With PET-MAD-S 1.6 (machine-learned potential), we obtain for RhAuGa3 in C2/m, no. 12 (remark: doubtful) an incompressibility of 107 GPa.

Calculations on Mn6CN2 in P-31m, no. 162 with MACE-MPA-0 (machine-learned potential) yield an incompressibility of 96 GPa.

With PBEsol, we obtain for Ba3Ag2Sn2 in C2/m, no. 12 an incompressibility of 32 GPa.

Calculations on Ca5Ag in C2/m with PBEsol yield an incompressibility of 21 GPa.

Calculations on HHgOF in Pmn21, no. 31 with SevenNet-0+D3(BJ) (machine-learned potential) yield an incompressibility of 68 GPa.

Calculations on K6Na6BiSb3 in Cm, no. 8 with PET-OMat-S (machine-learned potential) yield an incompressibility of 14 GPa.

Calculations on Y2SeSTe in Imm2, no. 44 with HSE06 yield an incompressibility of 45 GPa.

With PBEsol, we obtain for Rh3CoNi12 in P4/mmm, no. 123 an incompressibility of 234 GPa.

With PET-MAD-S 1.6 (machine-learned potential), we obtain for Hf6PtSe2 in P-62m, no. 189 an incompressibility of 138 GPa.

Calculations on TiVN in P3m1, no. 156 with PBEsol yield an incompressibility of 226 GPa.

Calculations on WPt12 in Im-3, no. 204 with MACE-MPA-0 (machine-learned potential) yield an incompressibility of 207 GPa.

With EAM (force field), we obtain for Fe4Ni5PtCu2 in I4/mmm, no. 139 an incompressibility of 149 GPa.